vdW-DF-C09 gives CdHg3Zn2Se6 in P1 (remark: doubtful: it includes the strain energy of another functional's geometry) an alloy formation enthalpy from the Imm2 parent compounds Cd₂ZnSe₃ and Hg₂ZnSe₃ of 0.971 meV atom⁻¹.